DFT results

When Ge2La3SiZn3 [No. 155] is calculated with r2SCAN, the ΔH_f is -0.77 eV per atom.
When chromium disilicide (CrSi2) [No. 123] is calculated with WC (remark: not the ground state), the ΔH_f is -0.20 eV per atom. Experiment gives CrSi2 (P6222) a formation enthalpy of -23.1 kcal/mol (298 K).